First-principles data

## RhAg₂SiSe₅ (P1̄)
r2SCAN+rVV10 results
calculated Eg^dir: 0.30 eV

## CrLi₂O₃ (Fddd)
r2SCAN+U results
calculated Eg^dir: 0.94 eV

## WZnN₂ (R3m)
HSE results
calculated Eg^dir: 2.82 eV

## YScS3 (Pnma)
HSE results
calculated Eg^dir: 2.95 eV
calculated Eg (with SOC): 2.75 eV

## Ga₂Ge₃N₄ (P1)
r²SCAN results
calculated Eg^dir: 1.74 eV

## RuSr₂IO₆ (R3̄)
r2SCAN+rVV10 results
calculated Eg^dir: 1.03 eV

## Au₅RbCs₄ (I4/m)
HSE results
calculated Eg^dir: 2.52 eV
calculated Eg (with SOC): 2.48 eV

## Al₃SbO₆ (P3̄)
r2SCAN+rVV10 results
calculated Eg^dir: 4.04 eV

## TeS₂ (P2₁2₁2)
HSE results
calculated Eg^dir: 1.88 eV

## LiSi₃BO₈ (P1)
HSE results
calculated Eg^dir: 7.72 eV
density ρ: 2.53 g/cm3

## MnWSiS6 (Pc)
r2SCAN+rVV10 results
calculated Eg^dir: 0.44 eV

## BPO4 (P42/m)
HSE results
calculated Eg^dir: 8.74 eV

## Zn₂Mg₂SiN₄ (P1̄)
r2SCAN+rVV10 results
calculated Eg^dir: 2.15 eV

## GeTc₂O₆ (C2/m)
HSE results
calculated Eg^dir: 2.90 eV
density ρ: 6.80 g/cm3

## Os₂NiO₆ (P4₂/mnm)
HSE results
calculated Eg^dir: 0.88 eV

## CrYO₃ (R3c)
r2SCAN+U results
calculated Eg^dir: 3.13 eV

## Li8SiSe6 (I-4)
HSEsol results
calculated Eg^dir: 3.23 eV
density ρ: 3.28 g/cm3

## Mo₂ZnO₆ (P1)
HSE results
calculated Eg^dir: 2.23 eV

## Zn3RuO4 (I4/mmm)
HSE results
calculated Eg^dir: 1.50 eV

## Ca2CoO4 (Fddd)
PBE0 results
calculated Eg^dir: 3.67 eV
density ρ: 3.44 g/cm3
formation energy ΔEcp relative to the most competing phases: 53 meV per atom

## Mn₂Ca₂LiP₃ (P6₃/mmc)
HSE results
calculated Eg^dir: 2.33 eV

## RhC₂O₅ (P2₁/c)
r2SCAN+rVV10 results
calculated Eg^dir: 1.99 eV

## WFe₅Ba₅RbO₁₆ (P6₃mc)
r²SCAN results
calculated Eg^dir: 1.25 eV

## W₂V₂O₉ (R3̄c)
HSE results
calculated Eg^dir: 0.78 eV